Calculated properties

[r2SCAN+rVV10] GaSc3Se3Te3 in Pm, No. 6: average electron effective mass = 0.59 m_0
[PET-OMat-S (machine-learned potential)] half-Heusler TiRhSb in F-43m, No. 216: B0 = 149 GPa
[r2SCAN+D3(BJ)] Sn4S5Se3 in P3m1: average electron effective mass = 0.61 m_0
[r2SCAN] FrBaF3 (francium barium fluoride) in R3c, No. 161 (remark: without LO-TO splitting): maximum zone-center phonon frequency (no LO-TO splitting) = 383 cm⁻¹
[MS1] ScV3O4Cl4 in Fmm2, No. 42 (remark: doubtful: it includes the strain energy of another functional's geometry): ScOCl–VOCl mixing energy (Pmmn endmembers as reference) = 5.764 meV per atom
[r2SCAN] Cd3Zn5S6Se2 in P3m1: V/N = 22 Å^3/atom
[LDA] In3Te4 (indium telluride) in R-3m, No. 166, (0001) biaxial strain, ε = -0.5%: DOS within ~0.2 eV of EF = 0.239 states/eV per atom, energy difference ΔE with respect to the unstrained lattice = 0.276 meV per atom, average in-plane stress (tensile positive) = -0.385 GPa
[PBEsol] TiTa3Si2 (titanium tantalum silicide) in Fmm2, No. 42, (001) biaxial strain, ε = +1%: V/N = 16 Å^3/atom
[HSE06] MgIr2Sn2 in P-3m1, +0.75% biaxial strain in the (11-20) plane: V/N = 19 Å^3/atom
[HSE06] SrPbLaTaO6 in Cm, No. 8, lattice parameters set to BaSrLaTaO6 values (remark: without LO-TO splitting): maximum zone-center phonon frequency (no LO-TO splitting) = 768 cm⁻¹
[PBEsol] Cd2Zn3Se5 (cadmium zinc selenide) in R3m, No. 160, lattice parameters set to Mg2Zn3Se5 values (remark: without LO-TO splitting): maximum zone-center phonon frequency (no LO-TO splitting) = 243 cm⁻¹
[HSE06+BSE] Lu2CN2O2 in P-3m1, No. 164 (remark: doubtful): binding energy of the lowest Q = 0 exciton = 0.584 eV, RI at 589 nm (incl. excitons) = 2.084
[optB88-vdW] 3R-YCuO2, -2% [11-20] uniaxial strain: V/N = 15 Å^3/atom
[r2SCAN] Cs2KRuH6 (cesium potassium ruthenium hydride) in Fm-3m, No. 225 (remark: doubtful: the result may have an error that comes from the set-up or the analysis): maximum site-projected spin moment = 0.640 μ_B
[PBEsol] TiCo3B (titanium cobalt boride) in Pm-3m, No. 221: V/N = 10 Å^3/atom
[PBEsol] AgIn2Ga in Cm: V/N = 21 Å^3/atom
[PBEsol+D3] La6BiAsO12 in R-3, No. 148: calculated electronic band gap = 2.5 eV
[PBEsol+DMFT] Mg-Rh-Cu-In compound Mg3Rh2CuIn3 in P-62m, No. 189: largest long-lived d-shell local moment in the paramagnetic state = 0.079 μ_B, largest instantaneous d-shell magnetic moment = 1.091 μ_B, mass enhancement m*/m = 1.069
[SCAN] Sr-Zn-Pt-Sn compound SrZnPt2Sn in I-4m2, No. 119: V/N = 21 Å^3/atom
[HSE12s] Sr2AlO3H in I4mm, No. 107, P = 12 GPa: calculated direct gap Eg,dir = 6.246 eV
[PET-MAD-S 1.6 (machine-learned potential)] AlN (aluminum nitride) in R3m, No. 160: isotropic average of the lattice thermal conductivity tensor at 300 K = 206.6 W m-1 K-1, basal-plane (⊥ c) lattice thermal conductivity at T = 300 K = 230.0 W m-1 K-1, lattice thermal conductivity (κxx + κyy + κzz)/3 at 300 K with one isotope per element = 206.8 W m-1 K-1; vs lab value: AlN (P63mc): thermal conductivity 285 W/(m K) (300 K), thermal conductivity 260 W/(m K) (substrate ceramic)
[HSE06] Cu2ZnPbTe4 (copper zinc lead telluride) in I-42m, No. 121, lattice parameters set to Cu2ZnGeTe4 values: calculated electronic band gap = 0.0 eV
[PET-MAD-S 1.6 (machine-learned potential)] Ta-W-Ti compound Ta3W2Ti in P3m1, No. 156: enthalpy of formation = 0.0 eV/atom
[PBEsol] NaScS2 (sodium scandium sulfide) in R3m, No. 160 (remark: without LO-TO splitting): maximum zone-center phonon frequency (no LO-TO splitting) = 348 cm⁻¹
[optB88-vdW] orthorhombic silicon disulfide, -1.5% [010] uniaxial strain: calculated electronic band gap = 2.4 eV
[HSE06] Ca-Ir-Al compound CaIr2Al3 in P4/mmm, No. 123: V/N = 16 Å^3/atom
[PBEsol] K2TaBiO6 (potassium tantalum bismuth oxide) in Fm-3m, No. 225: V/N = 14 Å^3/atom
[TM] Mn4Rh4BiSb3 (manganese rhodium bismuth antimonide) in P-43m, No. 215: calculated electronic band gap = 0.0 eV
[HISS] Hf-Sc-Au compound HfSc2Au in P4/mmm, No. 123: calculated electronic band gap = 0.0 eV
[PBEsol] La-Nb-Al compound LaNbAl4 in F-43m, No. 216: V/N = 19 Å^3/atom
[PBEsol] Y-Ru-Co compound Y2RuCo3 in R-3m, No. 166: polycrystalline transverse sound velocity = 2.237 km s⁻¹, elastic-constant Debye temperature TD = 302.8 K
[HISS] δ-Al3Ni2 in P-3m1, -2% uniaxial strain along [11-20]: softest optical mode frequency at q = 0 (negative if unstable) = 212.3 cm⁻¹